First-principles data

GGA-PBEsol predicts that N substituting for S (next to 4 Y) in KY2CuS4 [Cmcm] (1 in 16) has a ΔE_sub of 3.60 eV. LDA gives a chlorine atom occupying a selenium lattice site in ordered CdSe0.5Te0.5 [P3m1, #156] (1 in 9) (remark: doubtful) a ΔE_sub of 0.13 eV. GGA-PBE predicts that Zr substituting for Ta in TaP [P-6m2] (under -1.2% of biaxial strain in the (0001) plane, 1 in 18) has a ΔE_sub of -0.19 eV. GGA-PBE predicts that Bi substituting for Ge (next to 1 Ge and 3 Si) in SiGe [Cm] (under -1% of biaxial strain in the (10-10) plane ({211} on the underlying cubic axes), 1 in 27) (remark: doubtful: it includes the strain energy of another functional's geometry) has a ΔE_sub of 1.69 eV. GGA-PBEsol gives an arsenic atom occupying a germanium lattice site in MnP-type PtGe (1 in 16) a ΔE_sub of 0.66 eV. GGA-PBEsol gives a manganese atom occupying a silver lattice site (site 2 of 3) in sodium silver chloride NaAgCl2 [P3m1, #156] (1 in 9) a ΔE_sub of 0.38 eV. GGA-PBE gives a tellurium atom occupying an arsenic lattice site in Al3N2As [Cm, #8] (1 in 5) a ΔE_sub of 1.14 eV. GGA-PBEsol predicts that a lead atom occupying an antimony lattice site in copper antimonide Cu2Sb [P4/nmm, #129] (1 in 8) has a ΔE_sub of 0.48 eV. GGA-PBEsol gives an yttrium atom occupying a magnesium lattice site (site 2 of 2) in magnesium cadmium zinc oxide Mg2CdZn3O6 [Cm, #8] (1 in 6) a ΔE_sub of -1.16 eV. RPBE gives a chromium atom occupying a tungsten lattice site (site 1 of 2) in ordered Mo0.5W0.5N [P3m1, #156] (1 in 8) (remark: doubtful: it includes the strain energy of another functional's geometry) a ΔE_sub of -0.48 eV. GGA-PBEsol gives an indium atom occupying a copper lattice site (site 2 of 2) in magnesium copper oxide MgCuO2 [P2_1/m, #11] (1 in 8) (remark: doubtful) a ΔE_sub of -1.83 eV. PBE+D4 predicts that a zinc atom occupying a gallium lattice site in ordered In0.5Ga0.5Se [R3m, #160] (1 in 7) (remark: doubtful: it includes the strain energy of another functional's geometry) has a ΔE_sub of 0.43 eV. LDA predicts that an antimony atom occupying a tellurium lattice site in TiMoS2Te2 [P-6m2, #187] (1 in 8) (remark: doubtful: it includes the strain energy of another functional's geometry) has a ΔE_sub of 0.90 eV. TPSS predicts that a zinc atom occupying an aluminum lattice site in intermetallic NiAl2 [I4/mmm, #139] (1 in 18) (remark: doubtful: it includes the strain energy of another functional's geometry) has a ΔE_sub of -0.11 eV. PET-OMat-S (machine-learned potential) gives a nitrogen atom occupying a carbon lattice site (site 5 of 5) in Hf2Si3C5 [P3m1, #156] (1 in 15) a ΔE_sub of -1.31 eV. PET-OMat-S+D3(BJ) (machine-learned potential) predicts that P substituting for S in Hf2SSe3 [P3m1] (1 in 4) has a ΔE_sub of 2.40 eV.